DFT results

* ZnEuSi (Immm), biaxial ε∥ = -0.8%, (100) plane: GGA-PBEsol longest distance from Eu to its first shell of neighbours 3.150 Å
* Al₈ScEu (C2/m), uniaxial [010] strain of -2.25%: LDA longest distance from Eu to its first shell of neighbours 3.630 Å, mean transverse strain 0.918 %